{"compound": "tetragonal Co1 Ni1 P1", "space_group": "P4/nmm", "system": "(100) biaxial strain, ε = +3%", "method": "OFR2", "volume [Å³ per atom]": 10.9}
{"compound": "trigonal Ac2 Cl1 N1 O1", "space_group": "P3m1", "method": "SG4", "volume [Å³ per atom]": 22.6}